With HSE06 hybrid DFT, we obtain for TbVO₄ (terbium orthovanadate) (space group I4₁/amd) an energy of formation of -3.15 eV/atom.